When a pair made of interstitial N and F at the O position (N(i)–F(O)) in monoclinic hafnia in P21/c, #14 (charge +1, spin 1/2, on the O site with 3 Hf at a mean 2.08 Å, about C1 symmetry, nucleus: O with 4 Hf at 2.13 to 2.27 Å, 2.77 Å from the atom with the most spin) is calculated with HSE06 (remark: this charge is never the stable one), the Fermi contact hyperfine coupling a_iso of ¹⁷O is -14.2 MHz, the ¹⁷O anisotropic HFCC A_aniso (A∥ = A_iso + 2A_aniso) is -4.54 MHz, the e²qQ/h for ¹⁷O is -0.86 MHz, the η_Q is 0.52, the atomic spin population (Voronoi partitioning) is 0.027 electrons and the N_s↑ − N_s↓ in the atom's PAW sphere is 0.002 electrons.

We ran DD-PBE0 on HSE06 geometries on a pair made of an O self-interstitial and an O self-interstitial (O(i)–O(i)) in low quartz (silicon dioxide) (charge -1, spin 1/2, about C1 symmetry, nucleus: O with 1 O at 1.31 Å and 1 Si at 2.03 Å, part of the defect and with the most spin) and found that its Fermi contact hyperfine coupling a_iso of ¹⁷O is -62.6 MHz, its ¹⁷O anisotropic HFCC A_aniso (A∥ = A_iso + 2A_aniso) is -94.7 MHz and its atomic spin population (Voronoi partitioning) is 0.531 electrons.

When La at the Al position (La(Al)) in alpha-aluminum oxide (charge +2, spin 1, about C1 symmetry, nucleus: O with 3 Al at 1.87 to 1.95 Å, 1 O at 2.10 Å and 1 La at 2.23 Å, 2.1 Å from the atom with the most spin) is calculated with HSE06, the Fermi contact hyperfine coupling a_iso of ¹⁷O is -37.2 MHz, the ¹⁷O anisotropic HFCC A_aniso (A∥ = A_iso + 2A_aniso) is -31.2 MHz, the e²qQ/h for ¹⁷O is -5.49 MHz, the η_Q is 0.33, the atomic spin population (Voronoi partitioning) is 0.366 electrons and the N_s↑ − N_s↓ in the atom's PAW sphere is 0.011 electrons.